Calculated properties

crystal & case & method & remark & total electron-impact ionization cross section at the peak [Å²] & electron energy at the ionization cross section maximum [eV] \\
\hline
gaseous HfHF & name: fluorohydridohafnium & binary-encounter-Bethe (BEB) theory on Hartree-Fock orbitals with an ωB97M-V threshold & not checked against measurements; Hartree-Fock's electronic state may differ from DFT's; spin-contaminated & 6.50 & 64 \\
gaseous GeH3(OMe) & name: methoxygermane & binary-encounter-Bethe (BEB) theory on Hartree-Fock orbitals with an ωB97M-V threshold & not checked against measurements & 8.61 & 75 \\